First-principles data

formula, space group, system, theory, result
Ca17AuMo5ReO36, P1, (1-12) slab, r2SCAN, E_surf 0.96 J m-2
CsGa3Te4, Pbam, -, r²SCAN+rVV10, D_calc 5.13 g/cc; energy above the convex hull of competing phases 23 meV per atom; cohesive energy of the solid 3.12 eV per atom
CaHfN2, I4_1/amd, -, r2SCAN, calculated smallest direct gap 0.50 eV
SrTa2N2, R-3m, -, r2SCAN, calculated bandgap 0.00 eV